Simulation summary

| Compound | Space group | Theory | Result |
|---|---|---|---|
| tetragonal ScHfZr₄Ge₄ | No. 83 | r²SCAN | 4s-projected electron count per Ge site in the occupied bands 1.3; Ge 4s-band center vs. EF (occupied states) -9.02 eV; 4p-projected electron count per Ge site in the occupied bands 3.0; Ge 4p-band center vs. EF (occupied states) -2.96 eV |
| CaPt7Bi2P2 | I4/mmm | r²SCAN | cell volume per atom 19.4 Å³/atom |
| orthorhombic TaNbIrPd | No. 47 | r²SCAN | unscreened intraband plasma energy 6.66 eV; minimum unscreened plasma energy over polarizations 6.51 eV; position of the lowest plasmon resonance 13.60 eV; −ε′/ε″ (633 nm) 0.01; solar absorptivity of the opaque material 35 %; visible transmittance T_vis at a film thickness of 10 nm 14 % |
| CaPt2As2 | P4/nmm | r²SCAN | E_form -0.78 eV/atom |
| orthorhombic YSn₄ | No. 74 | r²SCAN | cell volume per atom 26.7 Å³/atom |
| monoclinic C₁₃H₉AgN₄O₃ | No. 9 | r2SCAN+rVV10 | elastic stiffness constant C44 6.2 GPa; elastic stiffness constant C55 9.3 GPa; elastic stiffness constant C66 13.2 GPa; elastic stiffness constant C15 11.0 GPa; elastic stiffness constant C25 3.5 GPa; elastic stiffness constant C35 1.3 GPa |
| tetragonal La₂Ni₄CuGe₃ | No. 115 | r²SCAN | lightness in the CIE L*a*b* color space 77; CIE 1976 a* coordinate 2; CIELAB yellow-blue coordinate b* 11; chroma in the CIE L*a*b* colour space 11 |
| hexagonal Rb₃Mo₂Br₉ | No. 194 | r2SCAN+U+rVV10 | mean Bader charge on rubidium atoms 0.87 e; mean Bader charge on molybdenum atoms 1.50 e; mean Bader charge on bromine atoms -0.62 e |
| monoclinic C₉H₁₄O₆ | No. 4 | r2SCAN+rVV10 | electron mass parallel to the b-axis 11 m_0 |
| triclinic C₈H₁₂Br₂N₅ORe | No. 2 | r2SCAN with spin–orbit coupling | valence-band spin splitting 0.00 meV; coefficient α of the SOC-induced valence-band spin splitting 0.00 eV Å; spin splitting of the conduction band 0.00 meV; spin-splitting parameter α of the conduction band 0.00 eV Å |
| NiGa2Al6 | Immm | r²SCAN | worst-axis ρ0λ 18.8 ×10⁻¹⁶ Ω m² |
| monoclinic Ca₂OClF | No. 12 | r²SCAN | electron effective mass for density of states calculations 0.53 m_0; 300 K effective density of conduction-band states NC 9.6e+18 cm⁻³; energy distance from the lowest conduction band to the next 1.49 eV; hole eff. mass 12 m_0; mdh* 19 m_0; effective density of states for holes at T = 300 K 2e+21 cm⁻³ |
| tetragonal Ca₂Cu₄Sn₃Ge | No. 115 | r²SCAN | absorption cross section per unit volume of a small sphere in water from 400 to 700 nm 24 μm²/μm³; absorption cross section per unit volume of a small sphere in water from 700 to 1350 nm 4.6 μm²/μm³ |
| orthorhombic Ti₄CSb₂ | No. 55 | r²SCAN | Fermi-level DOS including spin-orbit effects 0.68 per eV per atom |
| orthorhombic Zr₂NiAu | No. 38 | r²SCAN | G-modulus 32.6 GPa; tensile modulus 91.1 GPa; Poisson's ratio ν 0.40; mass per unit volume 9.76 g cm⁻³; bulk modulus 145 GPa; universal elastic anisotropy index 8.5 |
| ScRu2RhC | P4/mmm | r²SCAN | minimum rhodium–carbon bond distance d_min 2.02 Å; minimum ruthenium–carbon bond distance d_min 2.03 Å; minimum scandium–ruthenium bond distance d_min 2.86 Å |
| orthorhombic CaNi(AsO₄)(OH) | No. 19 | r2SCAN+U | minimum hydrogen–oxygen bond distance d_min 0.97 Å; minimum arsenic–oxygen bond distance d_min 1.69 Å; minimum nickel–oxygen bond distance d_min 1.95 Å; minimum calcium–oxygen bond distance d_min 2.28 Å |
| orthorhombic strontium tantalum oxynitride | No. 40 | r²SCAN | cell volume per atom 13.1 Å³/atom |
| monoclinic Ag₂SiSe₃ | No. 9 | r2SCAN+rVV10 | K0 41 GPa |
| SrCa2PbSe4 | P2/m | r2SCAN+rVV10 | electron effective mass for density of states calculations 0.76 m_0; 300 K effective density of conduction-band states NC 1.7e+19 cm⁻³; energy distance from the lowest conduction band to the next 0.04 eV; hole eff. mass 0.89 m_0; mdh* 1.2 m_0; effective density of states for holes at T = 300 K 3.5e+19 cm⁻³ |
| trigonal RaIr₂O₆ | No. 162 | r²SCAN | theoretical minimum vertical gap between the valence and conduction bands 0.19 eV; theoretical SOC-corrected band gap 0.00 eV |
| MgSn3Te4 | P4/mmm | r2SCAN+rVV10 | minimum magnesium–tellurium bond distance d_min 2.97 Å; minimum tin–tellurium bond distance d_min 3.06 Å |
| Ti4NbZn3 | Pmmm | r²SCAN | Ti 3d projected DOS at the Fermi level (states/eV per Ti atom) 1.02; Nb 4d projected DOS at the Fermi level (states/eV per Nb atom) 0.59; Zn 3d projected DOS at the Fermi level (states/eV per Zn atom) 0.015 |
| Cs2MgZnF6 | R-3m | r²SCAN | electron eff. mass (ab plane) 0.55 m_0; electron effective mass me* along the c direction 0.60 m_0 |
| monoclinic KCuMnCl₅ | No. 15 | r2SCAN+U+rVV10 | absolute value of eQV_zz/h at the copper nucleus 76.0 MHz; Cu NQR frequency ν_NQR (highest line) 38.0 MHz; Vzz(Mn) -2.57 ×10²¹ V/m²; Mn-site field-gradient asymmetry parameter 0.56; absolute value of eQV_zz/h at the manganese nucleus 20.5 MHz; Mn NQR frequency ν_NQR (highest line) 5.84 MHz |
| rhombohedral Sc₄PdZnAl₂ | No. 166 | r²SCAN | K0 89 GPa |
| monoclinic CaLaIrGe₂ | No. 12 | r²SCAN | Ca 3d projected DOS at the Fermi level (states/eV per Ca atom) 0.32; La 5d projected DOS at the Fermi level (states/eV per La atom) 0.57; La 4f projected DOS at the Fermi level (states/eV per La atom) 0.060; Ir 5d projected DOS at the Fermi level (states/eV per Ir atom) 0.51; Ge 4s projected DOS at the Fermi level (states/eV per Ge atom) 0.024; Ge 4p projected DOS at the Fermi level (states/eV per Ge atom) 0.35 |
| orthorhombic Pa₃WN₇ | No. 20 | r²SCAN | energy above the convex hull 17 meV per atom; cohesive energy of the solid 7.06 eV/atom; mass per unit volume 10.84 g cm⁻³; formation energy per atom including spin-orbit coupling -1.567 eV/atom |
| La3CSb | P63/mmc | r2SCAN+rVV10 | logarithmic volume derivative of the magnetic moment 5.21; bulk modulus 48.3 GPa |
| orthorhombic UTeI | No. 59 | HSE | theoretical VBM–CBM gap 1.48 eV |
| LaIrSiH | P4/nmm | r²SCAN | interband ε2 averaged over 800–2500 nm 8.6 |
| monoclinic Fe₂Pd₄Cu₃ | No. 12 | r²SCAN | E_form -0.12 eV/atom |